Calculations on ordered Ta$_{0.5}$Nb$_{0.5}$WS$_4$ [Cmmm] (shear strain of +3% between the [001] and [100] directions) with LDA yield an average DOS within approximately ±0.4 eV of the Fermi level of 0.439 states/eV per atom, a strain energy E$_s$ of 3.865 meV per atom and a shear stress τ of 2.187 GPa. Calculations on B2 AlNi [Pm-3m] ((001)-plane biaxial strain: -1%) with PBE yield a frequency of the lowest Γ-point optical mode (negative values denote imaginary frequencies) of 291.2 cm^-1. Calculations on ordered CdSe$_{0.375}$Te$_{0.625}$ [Pm] (-3.6% [010] uniaxial strain) with PBE yield a strain energy E$_s$ of 5.589 meV per atom and a σ (uniaxial, tension positive) of -1.471 GPa. With SevenNet-l3i5 (machine-learned potential), we obtain for NiPdGe [P6$_3$/mmc] a formation energy from the elements of -0.38 eV per atom. With PBE, we obtain for Sn$_2$PbBaO$_6$ [P4/mmm] (+0.5% [100] uniaxial strain) a calculated lowest direct band-gap energy E$_{dir}$ of 1.550 eV. Calculations on VTiS$_2$Se$_2$ [P3m1] with PBE+D3(BJ) yield an average DOS within approximately ±0.4 eV of the Fermi level of 0.460 states/eV per atom, a spin polarization P close to the Fermi level of -11.57 % and a max. atomic spin moment m$_s$ of 0.828 μ_B. With PBE, we obtain for CuSrSb [F-43m] a formation energy from the elements of -0.55 eV per atom. Calculations on MgAg2 [C2/c] with LAK (remark: doubtful: it includes the strain energy of another functional's geometry) yield an energy relative to the C2/m phase of -17.02 meV per atom. Calculations on ZrHfLaKO$_6$ [F-43m] with PBEsol yield a formation energy from the elements of -3.19 eV per atom. With PBE, we obtain for VTaN$_2$ [P-6m2] a formation energy from the elements of -1.11 eV per atom. With PET-OMat-S (machine-learned potential), we obtain for ordered PbSi$_{0.5}$Ge$_{1.5}$ [Cm] a Voigt–Reuss–Hill shear modulus of 24.80 GPa and an isotropic Young's modulus in the Voigt–Reuss–Hill (VRH) scheme of 62.66 GPa. Calculations on WTa$_2$N$_3$ [P-62m] with LDA yield an average DOS within approximately ±0.2 eV of the Fermi level of 0.490 states/eV per atom. Calculations on orthorhombic MnNiGe [Pnma] with optB88-vdW yield a net magnetization of 0.99 μB/atom. With r2SCAN, we obtain for In$_2$GeGa$_2$Te$_5$ [R3m] an average DOS within approximately ±0.2 eV of the Fermi level of 0.389 states/eV per atom. With TPSS, we obtain for ordered Ba$_{0.5}$Sr$_{0.5}$ZrO$_3$ [P4/mmm] (+2.4% [001] uniaxial strain) (remark: doubtful) a hole effective mass m$_h$* harmonically averaged over directions of 1.295 m0. Calculations on BaSrRu2O6 [P4/mmm] with r2SCAN yield a net magnetization of 0.42 μB/atom.